Calculated properties

| compound | theory | remark | minimum energy thermochemically required for the reaction at 0 K [eV] |
|---|---|---|---|
| dipolar dissociation (DD) channel e⁻ + InF(OH) → [OH]⁻ + [InF]⁺ + e⁻ (gas phase) | ωB97M-V//ωB97X-D3(BJ) | not checked against measurements | 9.78 |
| gas-phase ion-pair formation e⁻ + CMe2 → CMe⁺ + CH3⁻ + e⁻ | CCSD(T)//ωB97X-D3(BJ) | not checked against measurements; a ground state's spin is unsure | 11.88 |
| gas-phase electron-impact dissociative ionization Ge(SH) + e⁻ → Ge⁺ + SH + 2e⁻ | r²SCAN-D4//ωB97X-D3(BJ) | not checked against measurements | 11.39 |
| gas-phase dissociative ionization e⁻ + RuMeF → RuMe⁺ + F + 2 e⁻ | CCSD(T)//ωB97X-D3(BJ) | not checked against measurements; a ground state's spin is unsure | 12.10 |
| the gas-phase dissociative ionization e⁻ + SiMe2(iPr) → SiMe2⁺ + iPr + 2 e⁻ | PBE0-D3(BJ)//ωB97X-D3(BJ) | not checked against measurements | 10.01 |
| gas-phase dissociative ionization e⁻ + ZnMeF → ZnF + CH3⁺ + 2 e⁻ | B2GP-PLYP-D3(BJ)//ωB97X-D3(BJ) | not checked against measurements | 12.95 |
| the gas-phase dissociative ionization e⁻ + SOF → SF + O⁺ + 2 e⁻ | ωB97M-V//ωB97X-D3(BJ) | not checked against measurements; unsure, as CCSD(T) disagrees | 19.16 |
| dipolar dissociation (DD) channel e⁻ + GeF₂(NH₂)₂ → [NH₂]⁻ + [GeF₂(NH₂)]⁺ + e⁻ (gas phase) | B2GP-PLYP-D3(BJ)//ωB97X-D3(BJ) | not checked against measurements | 11.62 |
| electron-impact fragmentation of SbH₂(SH) gas into the cation SbH(SH)⁺ and the atomic anion H⁻ | PBE0-D3(BJ)//ωB97X-D3(BJ) | not checked against measurements | 9.80 |
| the gas-phase dissociative electron attachment e⁻ + SeH(NCO) → Se(NCO) + H⁻ | r²SCAN-D4//ωB97X-D3(BJ) | not checked against measurements | 2.25 |
| gas-phase dissociative electron attachment e⁻ + InMe(SH) → InMe + SH⁻ | r²SCAN-D4//ωB97X-D3(BJ) | not checked against measurements | -0.22 |
| Al(NH₃) + H⁻ channel of DEA to gaseous AlH(NH₃) | r²SCAN-D4//ωB97X-D3(BJ) | not checked against measurements; a structure keeps a stray imaginary mode | 2.27 |